DFT results

Compound  Theory  Remark  Result
glassy SiBOxNy (Si:B = 52:48, O:N = 48:52)  r²SCAN+rVV10  a learned potential made the glass  density 2.352 g/cm³; Young's modulus 115 GPa; mean coordination of the cations 3.50; mean bond length 1.582 Å; formation energy -1.75 eV/atom
amorphous Ta67Si33 oxide  r²SCAN+rVV10  a learned potential made the glass  density 5.787 g/cm³; Young's modulus 79.2 GPa; mean coordination of the cations 5.03; mean bond length 1.857 Å; formation energy -2.99 eV/atom
glassy Si0.64La0.22Mg0.08K0.06O1.72  r²SCAN+rVV10  a learned potential made the glass  density 3.476 g/cm³; Young's modulus 71.0 GPa; mean coordination of the cations 4.94; mean bond length 2.051 Å; formation energy -3.16 eV/atom
glassy Si0.65B0.23Al0.12O1.825  r²SCAN+rVV10  a learned potential made the glass  density 2.181 g/cm³; Young's modulus 58.8 GPa; mean coordination of the cations 3.78; mean bond length 1.588 Å; formation energy -2.88 eV/atom
glassy Ge17Sb25Se21Te37  r²SCAN+rVV10  a learned potential made the glass  density 5.476 g/cm³; Young's modulus 21.7 GPa; mean coordination 2.74; mean bond length 2.737 Å; formation energy -0.0534 eV/atom
melt-quenched amorphous Mo38Ni10Ta52  DFT-r2SCAN  a learned potential made the glass  density 13.49 g/cm³; mean coordination 12.7; mean bond length 2.911 Å; formation energy 0.135 eV/atom
melt-quenched amorphous Fe54Ni35Zr11  DFT-r2SCAN  a learned potential made the glass  density 7.961 g/cm³; mean coordination 12.5; mean bond length 2.620 Å; formation energy -0.00974 eV/atom
amorphous Zr53Ti47 oxide  r²SCAN+rVV10  a learned potential made the glass  density 4.728 g/cm³; Young's modulus 130 GPa; mean coordination of the cations 6.11; mean bond length 2.054 Å; formation energy -3.48 eV/atom
amorphous Hf54Si24Ti11Zr11 oxide  r²SCAN+rVV10  a learned potential made the glass  density 6.768 g/cm³; Young's modulus 124 GPa; mean coordination of the cations 5.75; mean bond length 2.015 Å; formation energy -3.46 eV/atom
melt-quenched amorphous B13Fe77Mo10  DFT-r2SCAN  a learned potential made the glass  density 7.796 g/cm³; mean coordination 12.5; mean bond length 2.547 Å; formation energy 0.117 eV/atom
glassy Ge14Sb6Se12Te68  r²SCAN+rVV10  a learned potential made the glass  density 5.377 g/cm³; Young's modulus 17.3 GPa; mean coordination 2.44; mean bond length 2.695 Å; formation energy 0.0319 eV/atom
glassy Ag5S17Te78  r²SCAN+rVV10  a learned potential made the glass  density 5.512 g/cm³; Young's modulus 20.5 GPa; mean coordination 2.52; mean bond length 2.753 Å; formation energy 0.118 eV/atom
glassy Ti0.5Si0.34Ta0.16O2.08  r²SCAN+rVV10  a learned potential made the glass  density 3.909 g/cm³; Young's modulus 82.7 GPa; mean coordination of the cations 4.85; mean bond length 1.825 Å; formation energy -3.11 eV/atom
glassy SiAlCaOxNy (Si:Al:Ca = 75:19:6, O:N = 35:65)  r²SCAN+rVV10  a learned potential made the glass  density 2.957 g/cm³; Young's modulus 185 GPa; mean coordination of the cations 4.21; mean bond length 1.814 Å; formation energy -1.74 eV/atom
glassy In0.66Sn0.23Zr0.11O1.67  r²SCAN+rVV10  a learned potential made the glass  density 6.674 g/cm³; Young's modulus 117 GPa; mean coordination of the cations 5.75; mean bond length 2.132 Å; formation energy -2.01 eV/atom
amorphous As10Te90  r²SCAN+rVV10  a learned potential made the glass  density 5.656 g/cm³; Young's modulus 19.0 GPa; formation energy 0.127 eV/atom
melt-quenched amorphous Ni82W18  DFT-r2SCAN  a learned potential made the glass  density 11.70 g/cm³; mean coordination 12.2; mean bond length 2.519 Å; formation energy 0.119 eV/atom
melt-quenched amorphous B13Fe82Ta5  DFT-r2SCAN  a learned potential made the glass  density 8.216 g/cm³; mean coordination 12.4; mean bond length 2.530 Å; formation energy 0.0705 eV/atom
glassy Pb0.5Si0.5O1.5  r²SCAN+rVV10  a learned potential made the glass  density 5.732 g/cm³; Young's modulus 42.7 GPa; mean coordination of the cations 4.43; mean bond length 2.074 Å; formation energy -2.33 eV/atom
glassy Hf0.41Zr0.31La0.18Sc0.1O1.86  r²SCAN+rVV10  a learned potential made the glass  density 7.142 g/cm³; Young's modulus 136 GPa; mean coordination of the cations 6.54; mean bond length 2.204 Å; formation energy -3.74 eV/atom
glassy Al0.4Si0.4Ca0.2O1.6  r²SCAN+rVV10  a learned potential made the glass  density 2.709 g/cm³; Young's modulus 86.8 GPa; mean coordination of the cations 4.53; mean bond length 1.905 Å; formation energy -3.16 eV/atom
glassy SiAlHfOxNy (Si:Al:Hf = 36:35:29, O:N = 80:20)  r²SCAN+rVV10  a learned potential made the glass  density 4.977 g/cm³; Young's modulus 134 GPa; mean coordination of the cations 4.75; mean bond length 1.886 Å; formation energy -2.83 eV/atom
glassy Ge14Sb9Se60.8Te16.2  a learned potential  -  density 4.599 g/cm³; number density 30.85 atoms/nm³; mean coordination 2.421
glassy In0.57Si0.25W0.18O1.895  r²SCAN+rVV10  a learned potential made the glass  density 5.775 g/cm³; Young's modulus 84.9 GPa; mean coordination of the cations 5.13; mean bond length 1.999 Å; formation energy -2.19 eV/atom
glassy Hf0.6Ta0.24Nb0.16O2.2  r²SCAN+rVV10  a learned potential made the glass  density 8.032 g/cm³; Young's modulus 113 GPa; mean coordination of the cations 6.09; mean bond length 2.055 Å; formation energy -3.39 eV/atom
glassy In0.59Sn0.27Ga0.14O1.64  r²SCAN+rVV10  a learned potential made the glass  density 6.656 g/cm³; Young's modulus 116 GPa; mean coordination of the cations 5.64; mean bond length 2.107 Å; formation energy -1.81 eV/atom
amorphous (MgO)0.579(Al2O3)0.224(B2O3)0.092(SiO2)0.105  r²SCAN+rVV10  a learned potential made the glass  density 2.899 g/cm³; Young's modulus 121 GPa; mean coordination of the cations 4.44; mean bond length 1.861 Å; formation energy -3.01 eV/atom
glassy Ge23Sb18Se59  r²SCAN+rVV10  a learned potential made the glass  density 4.801 g/cm³; Young's modulus 21.3 GPa; mean coordination 2.67; mean bond length 2.506 Å; formation energy -0.181 eV/atom
melt-quenched amorphous Fe72P20Ta8  DFT-r2SCAN  a learned potential made the glass  density 8.219 g/cm³; mean coordination 12.2; mean bond length 2.596 Å; formation energy -0.133 eV/atom
glassy Ta0.66Si0.26Nb0.08O2.37  r²SCAN+rVV10  a learned potential made the glass  density 5.942 g/cm³; Young's modulus 83.0 GPa; mean coordination of the cations 5.07; mean bond length 1.872 Å; formation energy -2.98 eV/atom
glassy Ga0.36In0.33Sn0.31O1.66  r²SCAN+rVV10  a learned potential made the glass  density 6.240 g/cm³; Young's modulus 117 GPa; mean coordination of the cations 5.36; mean bond length 2.043 Å; formation energy -1.85 eV/atom
melt-quenched amorphous Cr8Fe59Ni14Zr19  DFT-r2SCAN  a learned potential made the glass  density 7.491 g/cm³; mean coordination 12.5; mean bond length 2.710 Å; formation energy 0.0472 eV/atom